Simulation summary

Calculations on AsCLa3 in Cmcm with r2SCAN+rVV10 yield a formation energy per atom of -0.81 eV per atom.